First-principles data

orthorhombic BaCu2SiS4 (I222) was studied in r²SCAN+rVV10, where its density equals 4.02 g/cm³, its energy above competing phases equals 48 meV/atom and its cohesive energy equals 4.51 eV/atom. Within DFT-r2SCAN, tetragonal KCO (I4/mmm) is found to have a volume of 16 Å³/atom. orthorhombic TlSrBr3 (Pnma) was studied in DFT-HSE06, where its calculated band gap equals 4.6 eV. trigonal Gd8C3S6 (P-31m) was studied in DFT-PBE, where its formation energy equals -1.5 eV/atom. Within DFT-r2SCAN, hexagonal CaEuAs2 (P6_3/mmc) is found to have a formation energy of -1.3 eV/atom. Within r²SCAN+rVV10, tetragonal RaSrI4 (P4/mmm) is found to have a formation energy of -1.9 eV/atom. Within DFT-HSE06, tetragonal LiInCl2 (I4/mcm) is found to have a calculated least direct gap of 0.80 eV. Within r²SCAN+rVV10, tetragonal LiFeAs (lithium iron arsenide) (P4/nmm) is found to have a formation energy of -0.5 eV/atom.